Compound & Symmetry & Theory & Remark & Result & observed \\
\hline
orthorhombic GaLaO₃ & - & r2SCAN & - & mass density 7.21 g/cm3; decomposition energy (negative if stable) -16 meV/atom; cohesive energy 6.02 eV/atom & density = 7.208 g/cm³ (perovskite, from unit-cell volume) \\
rhombohedral BiSn₂Ga & R3m & r2SCAN+rVV10 & only rough, in a semimetal & intermediate-to-maximum principal plasma frequency ratio 1 & - \\
tetragonal Zr₃SiO₈ & I-42m & PBE0 & - & formation energy from the elements -3.4 eV/atom & - \\
tetragonal Zr₃GeO₈ & I-42m & r2SCAN & - & bulk modulus K 219 GPa & - \\